| crystal | space group | functional | result |
|---|---|---|---|
| C<sub>22</sub>H<sub>24</sub>N<sub>6</sub>O<sub>12</sub>Zn<sub>2</sub> | P-1 | r2SCAN + SOC | r2SCAN+SOC band gap 3.86 eV |
| SrPt<sub>6</sub>Au<sub>6</sub> | Immm | r²SCAN | bare Drude plasma energy 4.39 eV; lowest of the three principal unscreened plasma energies 4.18 eV; LSPR quality factor −ε′/ε″ (λ = 633 nm) 0.42; total solar absorptance of an opaque surface 35 %; luminous transmittance of a 10 nm thick film 27 %; energy width ΔE of the hyperbolic window 0.00 eV |
| La<sub>3</sub>Zn<sub>4</sub>Al<sub>4</sub> | Immm | r²SCAN | d ln μ/d ln V of the magnetic moment μ 0.23; hydrostatic bulk modulus 68.1 GPa |
| Y<sub>2</sub>Pd<sub>3</sub>Ga<sub>5</sub> | Ibam | r²SCAN | average QTAIM charge of Y 1.73 e; average QTAIM charge of Pd -1.02 e; average QTAIM charge of Ga -0.08 e |